DFT results

Task: estimate the RPBE//r²SCAN+rVV10 result for the reaction H2O(g) → O(surface) + H2(g) on O/Al(111) with 4.8 O atoms nm⁻² adsorbed on the originally clean surface (0.83 nm² cell) (remark: r2SCAN+rVV10 missed its lab check).
Answer: mean reaction energy (from zero up to this coverage) -1.70 eV

Task: estimate the rev-vdW-DF2//r²SCAN+rVV10 result for the reaction H(surface) + 1/2 Br2(g) → Br(surface) + 1/2 H2(g) on Br-exchanged Si(100)-(2×1):H (one H per dimer atom) with 0.8 H per nm² converted to Br (1.18 nm² cell) (remark: r2SCAN+rVV10 missed its lab check on metals).
Answer: mean reaction energy (from zero up to this coverage) -1.36 eV

Task: estimate the r²SCAN+rVV10 result for the reaction O(surface) + 1/2 S2(g) → S(surface) + 1/2 O2(g) on originally bare m-HfO2(-111) slab with 10.7 S atoms/nm² substituted on O sites (1.31 nm² cell) (remark: not checked against measurements; a rebuilt layer, which a real surface needn't reach).
Answer: mean reaction energy (from zero up to this coverage) 2.20 eV